Calculated properties

compound	space group	functional	volume [Å³ per atom]
Tb5Se4	R-3m	r2SCAN+rVV10	25.1
Ca3MgGe2O8	P21/c	DFT (r2SCAN)	12.6